crystal  symmetry  theory  D(E<sub>F</sub>) [per eV per atom]
VPt<sub>12</sub>Sn<sub>3</sub>  #123  r²SCAN  0.38
Sc<sub>5</sub>TiAg<sub>4</sub>  #123  r²SCAN  0.73